Simulation summary

Q: What does PBEsol on HSE06 geometries give for an Au substitutional complexed with F at an interstitial site in Si (charge 0, spin 1, about Cs symmetry, nucleus: Si with 4 Si at 2.36 Å, 3.72 Å from the atom with the most spin, mean of 2 alike) (remark: the ground state is unsure)?
A: The ∫(ρ↑ − ρ↓) dV over the atom's Voronoi cell is 0.021 electrons.